- reaction Ru(EtCp)2* + O* → Ru(cyclo[C(CHCH3)CHCHCHCH])(EtCp)* + OH* on Ru(0001) precovered with 7.5 O per nm², A = 1.59 nm²: RPBE//rev-vdW-DF2 Ea relative to separately adsorbed reactants 2.01 eV
- N2H4* + Cl* -> NH2NH* + HCl* on Mo (111): rev-vdW-DF2 (remark: this method missed its lab check; freeing the products takes more than this barrier; a reactant or product has no intact minimum) Ea relative to separately adsorbed reactants 1.34 eV